{"compound": "Zr6FeSn2", "space_group": "P-62m", "system": "no spin", "method": "r2SCAN meta-GGA", "shear modulus [GPa]": 55.4, "Young's modulus [GPa]": 143}
{"compound": "Na2HgHfF8", "space_group": "P222", "method": "r2SCAN meta-GGA", "formation energy [eV/atom]": -3.12}